wurtzite GaN in P63mc, hexagonal, substitutional Au impurity at the Ga site (AuGa), charge -1, spin 1/2, about C3v symmetry, nucleus: Ga with 4 N at 1.88 to 1.96 Å, 3.21 Å from the atom with the most spin, mean of 6 alike
functional: HSE06
remark: the isotropic part lacks core polarization
⁶⁹Ga A-tensor eigenvalue of least magnitude: -3.95 MHz
intermediate-magnitude principal value of the ⁶⁹Ga hyperfine tensor: -4.89 MHz
⁶⁹Ga principal hyperfine coupling constant (largest in magnitude): -5.17 MHz